Simulation summary

Within PET-OMAD-S (machine-learned potential), Ba4In2Te3Se5 [P1] is found to have a θD from the mean sound velocity of 156.8 K.
Within r²SCAN, rhombohedral GdCuO2 [R-3m, rhombohedral] is found to have a harmonic mean of the directional hole effective masses of 1.354 m_0, a modulus of rigidity (Hill average) of 32.42 GPa, a Hill-averaged Young's modulus of 89.41 GPa, a single-crystal elastic constant C11 of 182.0 GPa, a single-crystal elastic constant C12 of 69.35 GPa and a single-crystal elastic constant C13 of 92.16 GPa.